Calculated properties

amorphous Al70Mg24Y6 oxide by r2SCAN+rVV10 (remark: a learned potential made the glass; this method failed its lab check; its conductivities tend to be low) => Allen-Feldman thermal conductivity at 100 K 0.544 W m-1 K-1, Allen-Feldman thermal conductivity at 150 K 0.852 W m-1 K-1, Allen-Feldman thermal conductivity at 200 K 1.08 W m-1 K-1, Allen-Feldman thermal conductivity at 250 K 1.25 W m-1 K-1, Allen-Feldman thermal conductivity at 400 K 1.53 W m-1 K-1, Allen-Feldman thermal conductivity at 500 K 1.62 W m-1 K-1
amorphous In39Zn36Sn25 oxide by r2SCAN+rVV10 (remark: a learned potential made the glass; this method failed its lab check; its conductivities tend to be low) => Allen-Feldman thermal conductivity at 600 K 0.900 W m-1 K-1
an amorphous solid of 9.2% Na2O, 10.9% K2O, 12.3% BaO, 8.1% Al2O3, 2.4% SiO2, 57.2% P2O5 by moles by r2SCAN+rVV10 (remark: a learned potential made the glass; this method failed its lab check; its conductivities tend to be low) => Allen-Feldman thermal conductivity at 100 K 0.280 W m-1 K-1, Allen-Feldman thermal conductivity at 150 K 0.347 W m-1 K-1, Allen-Feldman thermal conductivity at 200 K 0.395 W m-1 K-1, Allen-Feldman thermal conductivity at 250 K 0.430 W m-1 K-1, Allen-Feldman thermal conductivity at 400 K 0.497 W m-1 K-1, Allen-Feldman thermal conductivity at 500 K 0.524 W m-1 K-1
amorphous Si74H26 at 2.272 g/cm³ by r2SCAN+rVV10 (remark: a learned potential made the glass; this method failed its lab check; its conductivities tend to be low) => Allen-Feldman thermal conductivity at 100 K 0.362 W m-1 K-1, Allen-Feldman thermal conductivity at 150 K 0.465 W m-1 K-1, Allen-Feldman thermal conductivity at 200 K 0.528 W m-1 K-1, Allen-Feldman thermal conductivity at 250 K 0.568 W m-1 K-1, Allen-Feldman thermal conductivity at 400 K 0.625 W m-1 K-1, Allen-Feldman thermal conductivity at 500 K 0.641 W m-1 K-1
amorphous Si51H49 at 1.983 g/cm³ by r2SCAN+rVV10 (remark: a learned potential made the glass; this method failed its lab check; its conductivities tend to be low) => Allen-Feldman thermal conductivity at 600 K 0.619 W m-1 K-1
amorphous Ti62Pb38 oxide by r2SCAN+rVV10 (remark: a learned potential made the glass; this method failed its lab check; its conductivities tend to be low) => Allen-Feldman thermal conductivity at 100 K 0.322 W m-1 K-1, Allen-Feldman thermal conductivity at 150 K 0.455 W m-1 K-1, Allen-Feldman thermal conductivity at 200 K 0.552 W m-1 K-1, Allen-Feldman thermal conductivity at 250 K 0.621 W m-1 K-1, Allen-Feldman thermal conductivity at 400 K 0.733 W m-1 K-1, Allen-Feldman thermal conductivity at 500 K 0.767 W m-1 K-1
Ti₀.₃₇Ta₀.₃₃Nb₀.₃Ox glass by r2SCAN+rVV10 (remark: a learned potential made the glass; this method failed its lab check; its conductivities tend to be low) => Allen-Feldman thermal conductivity at 100 K 0.394 W m-1 K-1, Allen-Feldman thermal conductivity at 150 K 0.548 W m-1 K-1, Allen-Feldman thermal conductivity at 200 K 0.659 W m-1 K-1, Allen-Feldman thermal conductivity at 250 K 0.741 W m-1 K-1, Allen-Feldman thermal conductivity at 400 K 0.879 W m-1 K-1, Allen-Feldman thermal conductivity at 500 K 0.925 W m-1 K-1
amorphous As42Ge18Te40 by r2SCAN+rVV10 (remark: a learned potential made the glass; this method failed its lab check; its conductivities tend to be low) => Allen-Feldman thermal conductivity at 600 K 0.137 W m-1 K-1
amorphous Nb66Ta13Zn8Te13 oxide by r2SCAN+rVV10 (remark: a learned potential made the glass; this method failed its lab check; its conductivities tend to be low) => Allen-Feldman thermal conductivity at 600 K 0.834 W m-1 K-1
amorphous Si50Al25Ti25 oxide by r2SCAN+rVV10 (remark: a learned potential made the glass; this method failed its lab check; its conductivities tend to be low) => Allen-Feldman thermal conductivity at 100 K 0.449 W m-1 K-1, Allen-Feldman thermal conductivity at 150 K 0.629 W m-1 K-1, Allen-Feldman thermal conductivity at 200 K 0.756 W m-1 K-1, Allen-Feldman thermal conductivity at 250 K 0.849 W m-1 K-1, Allen-Feldman thermal conductivity at 400 K 1.01 W m-1 K-1, Allen-Feldman thermal conductivity at 500 K 1.07 W m-1 K-1
hafnium silicon oxide glass (Si/(Hf+Si) = 0.05) by r2SCAN+rVV10 (remark: a learned potential made the glass; this method failed its lab check; its conductivities tend to be low) => Allen-Feldman thermal conductivity at 600 K 0.959 W m-1 K-1
C:H glass (28 at.% H, density 2.498 g/cm³) by r2SCAN+rVV10 (remark: a learned potential made the glass; the glass is under strong stress; this method failed its lab check; its conductivities tend to be low) => Allen-Feldman thermal conductivity at 100 K 0.424 W m-1 K-1, Allen-Feldman thermal conductivity at 150 K 0.779 W m-1 K-1, Allen-Feldman thermal conductivity at 200 K 1.13 W m-1 K-1, Allen-Feldman thermal conductivity at 250 K 1.45 W m-1 K-1, Allen-Feldman thermal conductivity at 400 K 2.16 W m-1 K-1, Allen-Feldman thermal conductivity at 500 K 2.45 W m-1 K-1